Computed values

strained cells' stresses (r2SCAN+U) run on majindeite (Mg2Mo3O8) finished: longitudinal (P-wave) modulus fed into AMSET = 291 GPa
strained cells' stresses (r2SCAN+rVV10) run on HfGeO4 in I41/a finished: longitudinal (P-wave) modulus fed into AMSET = 386 GPa